DFT results

Calculations on ordered CdS<sub>0.75</sub>Se<sub>0.25</sub> (P-43m, no. 215) with GGA-PBEsol yield a calculated band-gap energy of 0.84 eV.